First-principles data

Compound & Space group & Case & Method & Defect formation energy [eV] \\
\hline
Sc$_4$CSb$_2$ & I4/mmm, No. 139 & $\mathrm{V_{Sc}}^{0}$ defect (10-fold site), 35-atom cell, from the pure elements & r²SCAN & 1.34 \\